First-principles data

Hf4PdC3 (R-3m) by r²SCAN => plasma energy ħω_p 3.17 eV, rms band velocity at the Fermi level 3.75 ×10⁵ m/s, product of electrical resistivity ρ and carrier mean free path λ 20.4 ×10⁻¹⁶ Ω m², min. plasma freq. 2.65 eV, max. plasma freq. 3.40 eV, resistivity × MFP along the best axis 17.1 ×10⁻¹⁶ Ω m²
NaAg2SbBr8 (P2/m, monoclinic) by r2SCAN+rVV10 => plasma energy ħω_p 1.40 eV, rms band velocity at the Fermi level 2.10 ×10⁵ m/s, product of electrical resistivity ρ and carrier mean free path λ 58.4 ×10⁻¹⁶ Ω m², min. plasma freq. 1.19 eV, max. plasma freq. 1.70 eV, resistivity × MFP along the best axis 44.5 ×10⁻¹⁶ Ω m²
Zr4In5Ga2 (P2/m) by r²SCAN => plasma energy ħω_p 2.40 eV, rms band velocity at the Fermi level 3.12 ×10⁵ m/s, product of electrical resistivity ρ and carrier mean free path λ 30.0 ×10⁻¹⁶ Ω m², min. plasma freq. 1.65 eV, max. plasma freq. 3.09 eV, resistivity × MFP along the best axis 21.6 ×10⁻¹⁶ Ω m²
Hf4PtGa (P4/mcc, tetragonal) by r²SCAN => plasma energy ħω_p 3.17 eV, rms band velocity at the Fermi level 2.75 ×10⁵ m/s, product of electrical resistivity ρ and carrier mean free path λ 15.0 ×10⁻¹⁶ Ω m², min. plasma freq. 2.62 eV, max. plasma freq. 4.06 eV, resistivity × MFP along the best axis 10.0 ×10⁻¹⁶ Ω m²
Hf2GeC (P63/mmc) by r²SCAN => plasma energy ħω_p 5.09 eV, rms band velocity at the Fermi level 6.47 ×10⁵ m/s, product of electrical resistivity ρ and carrier mean free path λ 13.3 ×10⁻¹⁶ Ω m², min. plasma freq. 4.56 eV, max. plasma freq. 5.33 eV, resistivity × MFP along the best axis 12.8 ×10⁻¹⁶ Ω m²
HfCoSi (P4/nmm, tetragonal) by r²SCAN => plasma energy ħω_p 3.50 eV, rms band velocity at the Fermi level 3.05 ×10⁵ m/s, product of electrical resistivity ρ and carrier mean free path λ 13.5 ×10⁻¹⁶ Ω m², min. plasma freq. 3.16 eV, max. plasma freq. 3.66 eV, resistivity × MFP along the best axis 12.1 ×10⁻¹⁶ Ω m²
ordered Zr0.5Ti0.5Pd3 (P4/mmm, tetragonal) by r²SCAN => plasma energy ħω_p 2.35 eV, rms band velocity at the Fermi level 3.84 ×10⁵ m/s, product of electrical resistivity ρ and carrier mean free path λ 42.0 ×10⁻¹⁶ Ω m², min. plasma freq. 2.01 eV, max. plasma freq. 2.51 eV, resistivity × MFP along the best axis 35.1 ×10⁻¹⁶ Ω m²
TiCrCo (Imma, orthorhombic) by r²SCAN => plasma energy ħω_p 3.42 eV, rms band velocity at the Fermi level 2.75 ×10⁵ m/s, product of electrical resistivity ρ and carrier mean free path λ 12.0 ×10⁻¹⁶ Ω m², min. plasma freq. 3.37 eV, max. plasma freq. 3.50 eV, resistivity × MFP along the best axis 11.4 ×10⁻¹⁶ Ω m²
LaPdSn (P-62m, hexagonal) by r²SCAN => plasma energy ħω_p 2.11 eV, rms band velocity at the Fermi level 4.11 ×10⁵ m/s, product of electrical resistivity ρ and carrier mean free path λ 46.0 ×10⁻¹⁶ Ω m², min. plasma freq. 1.71 eV, max. plasma freq. 2.75 eV, resistivity × MFP along the best axis 25.8 ×10⁻¹⁶ Ω m²
Hf2PtZn (Amm2, orthorhombic) by r²SCAN => plasma energy ħω_p 3.86 eV, rms band velocity at the Fermi level 3.88 ×10⁵ m/s, product of electrical resistivity ρ and carrier mean free path λ 13.6 ×10⁻¹⁶ Ω m², min. plasma freq. 3.19 eV, max. plasma freq. 4.66 eV, resistivity × MFP along the best axis 10.8 ×10⁻¹⁶ Ω m²
CaPt2Si2 (I4/mmm) by r²SCAN => plasma energy ħω_p 5.33 eV, rms band velocity at the Fermi level 6.38 ×10⁵ m/s, product of electrical resistivity ρ and carrier mean free path λ 11.4 ×10⁻¹⁶ Ω m², min. plasma freq. 4.89 eV, max. plasma freq. 5.54 eV, resistivity × MFP along the best axis 10.2 ×10⁻¹⁶ Ω m²
Fe2Rh5Al (Pbam) by r²SCAN => plasma energy ħω_p 3.11 eV, rms band velocity at the Fermi level 2.94 ×10⁵ m/s, product of electrical resistivity ρ and carrier mean free path λ 16.6 ×10⁻¹⁶ Ω m², min. plasma freq. 2.83 eV, max. plasma freq. 3.47 eV, resistivity × MFP along the best axis 14.0 ×10⁻¹⁶ Ω m²
Sc3AsN (Cmcm, orthorhombic) by r²SCAN => plasma energy ħω_p 2.47 eV, rms band velocity at the Fermi level 2.45 ×10⁵ m/s, product of electrical resistivity ρ and carrier mean free path λ 20.7 ×10⁻¹⁶ Ω m², min. plasma freq. 1.96 eV, max. plasma freq. 3.12 eV, resistivity × MFP along the best axis 13.3 ×10⁻¹⁶ Ω m²
Sc5Rh4Sn (P4/mmm, tetragonal) by r²SCAN => plasma energy ħω_p 3.87 eV, rms band velocity at the Fermi level 5.84 ×10⁵ m/s, product of electrical resistivity ρ and carrier mean free path λ 20.1 ×10⁻¹⁶ Ω m², min. plasma freq. 3.59 eV, max. plasma freq. 4.01 eV, resistivity × MFP along the best axis 19.1 ×10⁻¹⁶ Ω m²
Sr2AgGa (P4/mmm, tetragonal) by r²SCAN => plasma energy ħω_p 4.35 eV, rms band velocity at the Fermi level 5.52 ×10⁵ m/s, product of electrical resistivity ρ and carrier mean free path λ 15.6 ×10⁻¹⁶ Ω m², min. plasma freq. 4.11 eV, max. plasma freq. 4.47 eV, resistivity × MFP along the best axis 14.8 ×10⁻¹⁶ Ω m²
YZrNi2 (Amm2, orthorhombic) by r²SCAN => plasma energy ħω_p 4.03 eV, rms band velocity at the Fermi level 3.93 ×10⁵ m/s, product of electrical resistivity ρ and carrier mean free path λ 12.5 ×10⁻¹⁶ Ω m², min. plasma freq. 3.59 eV, max. plasma freq. 4.31 eV, resistivity × MFP along the best axis 11.4 ×10⁻¹⁶ Ω m²